Computed values

According to transition-state theory on rev-vdW-DF2//r2SCAN+rVV10, MoCl5 adsorbed on a full inhibitor layer of 1-hexyne (bound by BuCCH → C6H9* + ½ H2; 5.6 per nm²) on clean (100) surface of TiN (1.78 nm² cell, gas at 10 Pa) (remark: not checked against measurements; it binds more strongly between the inhibitors; the adsorbed precursor is ionized, so this holds only at about one per cell; with estimated vibrations) has a log₁₀ of the equilibrium fractional surface coverage of the undissociated molecule at 400 °C, reactions excluded of -6.7. At the transition-state theory on optB88-vdW//r2SCAN+rVV10 level, tetrakis(dimethylamido)hafnium adsorbed on a full inhibitor layer of (dimethylamino)trimethylsilane (bound by SiMe3(NMe2) → SiC5H14N* + ½ H2; 1.9 per nm²), less one molecule per cell, on pristine Ru(0001) (1.57 nm² cell, gas at 10 Pa) (remark: not checked against measurements; with estimated vibrations) shows a log₁₀ of the equilibrium fractional surface coverage of the undissociated molecule at 250 °C, reactions excluded of -0.4. According to transition-state theory on optB88-vdW//r2SCAN+rVV10, Mo(CO)6 adsorbed on a full inhibitor layer of ethanol (bound by EtOH → C2H5O* + ½ H2; 5.9 per nm²) on pristine Mo(110) (1.54 nm² cell, gas at 10 Pa) (remark: not checked against measurements; with estimated vibrations) has a log₁₀ of the equilibrium fractional surface coverage of the undissociated molecule at 250 °C, reactions excluded of -7.8. At the transition-state theory on rev-vdW-DF2//r2SCAN+rVV10 level, HfCl4 adsorbed on a full inhibitor layer of butylamine (bound by BuNH2 → C4H11N*; 1.7 per nm²), less one molecule per cell, on a-Si3N4 with an areal density of 4.3 per nm² for NH2 and 4.3 per nm² for NH (1.16 nm² cell, gas at 10 Pa) (remark: not checked against measurements; one patch of a glass that a learned potential made; the slab has a lower form; with estimated vibrations) shows a log₁₀ of the equilibrium fractional surface coverage of the undissociated molecule at 250 °C, reactions excluded of 0.0.